First-principles data

LaZnAl in C2/m by BEEF-vdW → mean atomic volume 23.5 Å^3/atom